Calculated properties

bare GaP(110), etch step *PH2 + *PH → *P + PH3(g) (PH3 forming from PH2 and a neighbouring PH; once the site has reacted with 3 HCl), 1.25 nm² cell / r2SCAN+rVV10 / P-H distance at the transition state (a bond that the reaction forms) 1.85 Å / phosphorus–hydrogen separation in the transition state for the bond that breaks 1.67 Å / P-Ga bond length at the saddle point, shorter of two broken bonds 2.41 Å / transition-state P-Ga bond length, longer of the two bonds broken 3.30 Å / lower bound on the imaginary frequency of the transition state 908 cm^-1
bare InP(110), etch step *PH + HF(g) → F (on 1 In) + *PH-H (HF splitting its H-F bond; once the site has reacted with 1 HF), 1.47 nm² cell / r2SCAN+rVV10 (remark: the saddle covers only a later part of the step) / P-H distance at the transition state (a bond that the reaction forms) 1.64 Å / fluorine–hydrogen separation in the transition state for the bond that breaks 1.22 Å / lower bound on the imaginary frequency of the transition state 400 cm^-1